At the optPBE-vdW level, Ti₂Ga intermetallic [P6̄2m, No. 189] shows a near-Fermi-level density of states (DOS, window half-width ≈ 0.2 eV) of 0.832 states/eV per atom.

At the DFT-r2SCAN level, LaInAlSn intermetallic [Pmmm, No. 47] (remark: doubtful) shows a near-Fermi-level density of states (DOS, window half-width ≈ 0.2 eV) of 0.577 states/eV per atom and a ⟨v_F⟩ of 5.932 10⁵ m/s.

At the DFT-PBEsol level, Pt₂Te (platinum telluride) [P6₃/mmc, No. 194] (+1.5% strain applied along the [11̄00] axis) shows a near-Fermi-level density of states (DOS, window half-width ≈ 0.2 eV) of 0.472 states/eV per atom, a strain energy per atom of 1.304 meV atom⁻¹ and an applied uniaxial stress (σ > 0 for tension) of 1.458 GPa.

According to DFT-PBEsol, CaMgAgY intermetallic [F4̄3m, No. 216] has a near-Fermi-level density of states (DOS, window half-width ≈ 0.2 eV) of 0.740 states/eV per atom and a ⟨v_F⟩ of 3.987 10⁵ m/s.